Calculated properties

Calculations on the (11-20) face of HgCdSTe (R3m) (film thickness 4.4 Å) with PBE yield a surface energy of 0.1 J/m^2.
With PBE+D3(BJ), we obtain for the (11-20) face of MgCdSSe (P3m1) (film thickness 12.5 Å) an ionization energy of 6.2 eV.
Calculations on the (110) face of intermetallic SrMgScCd (P4mm) (film thickness 5.2 Å) with LDA yield a mean distance to the closest neighbouring atom of 2.923 Å, an extent of the slab's atomic coordinates along the surface normal of 3.103 Å and a shortest interatomic distance of 2.758 Å.
With PBEsol, we obtain for a (010) film of FeCoB2 (about 8 Å thick (on the ordered crystal's own axes), with Ni for the outermost Fe) a vacuum work function of 5.2 eV.
With PBE0@PBE, we obtain for a Se atom occupying a S lattice site in beta-GaS (P63/mmc) (1 out of 16) a calculated largest spacing between adjacent energy levels near the Fermi level of 2.944 eV and a calculated E_gap (HOMO-LUMO) of 2.944 eV. Measurements on undoped GaS (P63/mmc) find a band gap of 2.5 eV.
With PBEsol, we obtain for a neutral missing Si atom in 3C-SiC (F-43m) (in the silicon-rich limit, using a cell of 32 atoms) an energy of formation of 8.1 eV.
With r2SCAN, we obtain for an ultrathin sheet of ZrSnS2Te2 (remark: doubtful) a vacuum work function of 5.0 eV.
Calculations on a neutral Al interstitial in Ga2Al2P3Sb (R3m) (32-atom cell, from the pure elements) with PET-MAD-S 1.6+D3(BJ) (machine-learned potential) yield an energy of formation of 1.8 eV.
With PBE, we obtain for the (10-10) face of intermetallic Pt2Al3 (P-3m1) (film thickness 14.6 Å) a density of states within about 0.2 eV of the Fermi energy of 0.233 states/eV per atom.
Calculations on a neutral H interstitial in TaMo3S8 (P-6m2) (36-atom cell) with optB86b-vdW yield a density of states within about 0.4 eV of the Fermi energy of 0.295 states/eV per atom.
Calculations on PtAu2Ga3 (C2) with PBEsol (remark: doubtful: the k-mesh, or the interpolation on it, may be too coarse) yield a density of states within about 0.4 eV of the Fermi energy of 0.281 states/eV per atom.
Calculations on Ni2In3 (P-3m1) with PBE yield a length of lattice vector a of 4.433 Å, a c-axis length of 5.371 Å, a mass density of 8.391 g cm⁻³, a mean distance to the closest neighbouring atom of 2.661 Å and a shortest interatomic distance of 2.659 Å. Measurements on Ni2In3 (P-3m1) find a = 4.39, c = 5.3 Å (δ', D5_13).
Calculations on a P atom occupying an O lattice site (2-fold site) in BaSr2MgGe2O8 (P-3m1) (1 out of 16) with PBEsol yield a cell spin magnetic moment of 1 μ_B and a maximum spin magnetic moment on a single atom of 0.302 μ_B.
With r2SCAN, we obtain for a sheet of In3GaSe3Te (remark: doubtful) an electron affinity of 3.9 eV.
Calculations on the (10-10) face of Pb2CGe (P63mc) (film thickness 10.7 Å) with PBEsol yield a calculated E_gap of 0.0 eV.
With AM05, we obtain for a N atom occupying an O lattice site (site 1 of 2) in barium strontium zirconium oxide (BaSrZr2O6) (I-42m) (with 8.33% nitrogen) a cell spin magnetic moment of 1 μ_B and a maximum spin magnetic moment on a single atom of 0.636 μ_B.